DFT results

| compound | space group | theory | result |
|---|---|---|---|
| Fe₂RhSi | P4mm, tetragonal | r2SCAN | CIELAB lightness L* 78; colour parameter a* 3; b* value 2; chroma in the CIE L*a*b* colour space 4 |
| Mo₃CrGa₂C₂ | P3m1, trigonal | r2SCAN | magnon bandwidth W 311 meV |
| YCu3Al2 | P6/mmm | r2SCAN | mean atomic volume 15.7 A^3/atom |
| Lu₂TiO₅ | Pnma, orthorhombic | r2SCAN | hole effective mass along b 1.5 m_e; mh* (∥ c) 1.6 m_e; mh* (∥ a) 26 m_e |